Computed values

compound, symmetry, system, method, remark, result
fivefold site of GaF3(01-12), -, "reaction Ga* + 3 F* + NH3(g) → Ga vacancy + GaF2(NH2)(g) + HF(g) at a top Ga atom (originally bonded to 5 F), 2.01 nm² cell", HSE06-D3(BJ)//r2SCAN+rVV10, r2SCAN+rVV10 missed its lab check on which materials etch, net reaction energy per atom removed 4.43 eV
bare monoclinic-phase HfO2 (-111) substrate, -, "Cl atom (bonded to Mo, and to Hf of the surface; Cl-Mo 2.60 Å, Cl-surface Hf 2.65 Å) of intact adsorbed MoOCl4, coverage 0.76 per nm²", r2SCAN+rVV10, -, height h above the top non-H atom of the adsorbate-free slab 1.3 Å
GeSe2 in the amorphous state, -, "one Cl2 molecule, at one cell's lowest site, centred 3.47 Å from the nearest atom of the undisturbed glass, closest contact Cl to Se 2.85 Å", r2SCAN on r2SCAN+rVV10 geometries, "not checked against measurements; a learned potential made the glass; for the intact gas, which may also react with the glass", "insertion energy (from the gas phase, negative when bound) -0.20 eV"
AbA BcB-stacked Janus bilayer MoSSe (Se-Mo-S/S-Mo-Se), -, "under a vertical pressure of 8 GPa, sites lettered from the bottom, anions in capitals", rev-vdW-DF2 with spin-orbit coupling, not checked against measurements, K-point splitting of the top two valence bands 168 meV; site-averaged interlayer electrostatic potential difference φ_upper − φ_lower -154.3 mV
AlN(10-10) with every surface Al capped by one NH2 and every surface N by one H, -, "reaction N-H* + N-Ti(NH2)3* → (N)2Ti(NH2)2* + NH3 (condensation; following N-H* + TiCl4 → N-TiCl3* + HCl and then N-TiCl3* + NH3 → N-TiCl2(NH2)* + HCl and then N-TiCl2(NH2)* + NH3 → N-TiCl(NH2)2* + HCl and then N-TiCl(NH2)2* + NH3 → N-Ti(NH2)3* + HCl; the grafted Ti is bonded to one NH and one NH2 of the surface), 0.93 nm² cell", HSE06-D3(BJ)//r2SCAN+rVV10, "not checked against measurements; the path ends above the lowest product, and the step's own rise may be far lower", "overall activation energy (maximum energy increase from any state to any later state, including desorption) 0.82 eV"
hydroxyl-terminated bixbyite Y2O3(111) with 3.1 bridging OH groups per square nanometer, -, "surface Y atom (bonded to 6 O, and to O of the adsorbate; 1.5 Å below the adsorbate-free surface's top heavy atom; one of 2 alike) beside reacted HCOOH (split into CHO2 (on Y) and H (on O)), coverage 0.52 per nm²", HSE06 ΔSCF on r2SCAN+rVV10 geometries, "its lab check passed, but had no case like this; other products may be lower; less sure for a transition metal in a compound", yttrium 3d5/2 core-electron binding energy shift (ΔCEBE) from the same level in the substrate 0.54 eV
aqueous cleavage of the Ti-N bond of Ti(OOH)(OH)2-NHTi(OH)3 (a cluster model of titanium nitride in peroxide) by H2O2 (keeping its O-O bond), -, "3 further explicit waters, etchant at 1 mol/L, a path on which the metal first binds the new group", LC-ωPBE-D3(BJ)/SMD//B3LYP-D4, "this method missed its lab check; the vibrations don't confirm a saddle; the metal has fewer neighbors than in many solids, so may react far more easily than its film; the metal may hold too few waters; ωB97M-V's barriers on metals are below measured ones; forms with a further bridge, which can be much lower, were left out", base-10 logarithm of the per-bond Eyring rate in s⁻¹ at 25 °C and an etchant concentration of 1 mol L⁻¹ 3.0
gallium(III) arsenide, -, "Co interstitial defect (Co_{i}), charge +1, spin 1, about Td symmetry, nucleus: Ga with 4 As at 2.45 to 2.47 Å, 4.71 Å from the atom with the most spin, mean of 12 alike", PBEsol on HSE06 geometries, the isotropic part lacks core polarization, ⁶⁹Ga isotropic hyperfine coupling 11.8 MHz; dipolar hyperfine coupling T(⁶⁹Ga) (A∥ = A_iso + 2T) 1.22 MHz
step in which adsorbed Al(CH3)2 and adsorbed RuCl2(CO)3 react to give adsorbed Al(CH3)2Cl and adsorbed RuCl(CO)3 on Al/Ru-terminated RuAl(110), -, -, rev-vdW-DF2, "the saddle is only one stage's, and another may be higher; the barrier may be too low, as DFT didn't follow the whole path; the barrier may be far too high, as the path may not begin at the reactant's lowest pose; DFT didn't follow the whole path", "Ru-Cl bond length in the transition state (breaking bond) 3.19 Å; Al–Cl distance in the transition state, forming bond 2.20 Å; rigid-slab imaginary frequency at the first-order saddle point, given as a positive number 33 cm⁻¹; Q_ads^TS (Bader, net) -2.39 e; zero-point energy correction to the forward activation energy -0.04 eV"
amorphous In-Ga-Zn oxide (In:Ga:Zn = 1:3:6), -, "Zn atom (bonded to 4 O; 2.99 Å from the defect) at interstitial H (charge -1; as a hydroxyl; nearest metals Zn at 2.6 Å, Zn at 2.6 Å, Zn at 2.6 Å, Ga at 2.6 Å and Zn at 2.8 Å)", r²SCAN, "not checked against measurements; a learned potential made the glass; it may ionize in a larger cell; metals trap two of the electrons, and in HSE06 such forms are almost never as stable as charge +1; includes a lasting rearrangement of the glass; without the cell's charged background, about 0.2 eV higher per unit of positive charge; with the core hole its sign may differ", initial-state Zn 1s core-level shift (CLS) from the mean Zn binding energy in the defect-free film 0.25 eV; initial-state Zn 1s core-level binding energy shift relative to the same atom in the defect-free structure 0.10 eV
rutile SnO2, P42/mnm, "C on O's site, charge +3, spin 1/2, about C1 symmetry, nucleus: Sn with 6 O at 1.98 to 2.29 Å, 3.16 Å from the atom with the most spin", r2SCAN on HSE06 geometries, "this charge is never the stable one; a lower, rearranged state exists", site spin magnetisation (Voronoi-cell integration) 0.005 electrons
the Σ19 (331)[1-10] symmetric tilt grain boundary in fcc Ir, -, "pulled along its normal at 0 K with the lateral lattice held, 28-site bicrystal 2.7 Å across at its narrowest with boundaries 13 Å apart, 450 eV cutoff, strain counted from the clean bicrystal's length, tension positive", r²SCAN, -, σ_nn(ε = 0%) 0.1 GPa; σ_nn(ε = 3%) 15.0 GPa; σ_nn(ε = 6%) 26.1 GPa; σ_nn(ε = 9%) 32.1 GPa; σ_nn(ε = 12%) 33.7 GPa